DFT results

K2Pb(OH)6 (R-3), H self-interstitial, in equilibrium with the host's decomposition products by r²SCAN with HSE06 band edges -> formation energy in the +1 charge state with the Fermi level at the valence band maximum -1.76 eV, formation energy in the -1 charge state with the Fermi level at the valence band maximum 4.32 eV
(100)-oriented SrLaCrO4 surface (I4mm), terminated by SrLaCrO4 over SrLaCrO4, from the bulk band edges by hybrid DFT (HSE06) -> EA 0.58 eV
(100)-oriented TiV2O4 surface (Fd-3m), terminated by Ti over V2O4, from the bulk band edges by hybrid DFT (HSE06) -> EA 1.77 eV
Ba3Hf2O7 (I4/mmm), (001) surface, ending in O over Ba, from the bulk band edges by hybrid DFT (HSE06) -> ionization potential 4.64 eV